Calculations on an H atom (neighbours Ga at 1.61 Å (which has 3 O), Zn at 1.88 Å (3 O); nearest O at 2.70 and 2.78 Å) at an O vacancy holding one H (charge -1; as H on metal; the missing O was bonded to 1 Ga and 2 Zn; nearest metals Ga at 1.8 Å, Zn at 2.0 Å, Zn at 2.7 Å, Ga at 3.0 Å and Ga at 3.3 Å) in InGaZnO₄ (amorphous, quench rate = 3 K/ps) with r2SCAN meta-GGA (remark: such values missed their lab check, which had only other elements; a learned potential made the glass; metals trap two of the electrons, and in HSE06 such forms are almost never as stable as charge +1; includes a lasting rearrangement of the glass) yield a quadrupole coupling C_Q of ²H of 0.058 MHz and a field-gradient asymmetry η of 0.40.
Calculations on Cr on Al's site in α-Al2O3 (R-3c) (net spin 2 μB at charge +1 and 3 μB at charge 0) with HISS (remark: such values missed their lab check) yield a relaxation energy (charge +1, from the geometry of charge 0) of 1.18 eV, a Huang Rhys factor (charge +1, from the geometry of charge 0) of 13, an effective phonon energy (charge +1, along the +1/0 configuration coordinate) of 85 meV, a relaxation energy (charge 0, from the geometry of charge +1) of 1.24 eV, a Huang Rhys factor (charge 0, from the geometry of charge +1) of 13 and an effective phonon energy (charge 0, along the +1/0 configuration coordinate) of 86 meV.